With HSE, we obtain for In$_2$BiSbO$_8$ (space group Immm, No. 71) (remark: doubtful: it includes the strain energy of another functional's geometry) a ΔH$_{mix}$ relative to InBiO$_4$ (Cmmm) and InSbO$_4$ (Cmmm) of 1.698 meV/atom.